Calculated properties

r²SCAN+U gives CsFeF₃ (cesium iron fluoride) (C2/c, no. 15) a maximum atomic magnetic moment μ_max of 3.46 μB, a magnetization of 0.19 T and a magnetic energy difference ΔE = E_other − E_FM (lowest-energy other order) of -18 meV per magnetic atom. Experimentally, CsFeF3 (6H, P63/mmc) has a saturation moment per atom of 0.262 μB.
r²SCAN gives a (310)-oriented surface of PbBiO(AsO₄) (C2/m, no. 12) a surface energy σ of 0.45 J/m^2.
r²SCAN+rVV10 predicts that MgCdZn₂Se₄ (magnesium cadmium zinc selenide) (I4̄, no. 82) has a density of 4.90 g cm⁻³, an E_hull (compound itself excluded from the hull) of 15 meV/atom and a crystal binding energy relative to isolated atoms of 3.11 eV per atom.
the study of adsorption in BEEF-vdW (on RPBE's structures) predicts that the (001) surface of Sc2PtSi3 (P21/m) (slab: large) has a standard deviation of the hydrogen adsorption energy over the BEEF-vdW ensemble of 0.07 eV, a BEEF-vdW ensemble standard deviation of the CH₃ adsorption energy of 0.10 eV and a BEEF-vdW ensemble uncertainty in the adsorption energy difference between H and CH₃ of 0.05 eV.